DFT results

PtNiGeSi in Pm / MACE-MPA-0 (machine-learned potential) / bulk modulus: 152 GPa
HfZrCN in P-6m2, 2 + 2 superlattice / MACE-MPA-0 (machine-learned potential) / bulk modulus: 237 GPa
intermetallic ZrTaW in Imma / PET-OMAD-S (machine-learned potential) / bulk modulus: 175 GPa
Co3SiGe in P3m1, 2 + 2 superlattice / PET-OMat-S (machine-learned potential) / bulk modulus: 175 GPa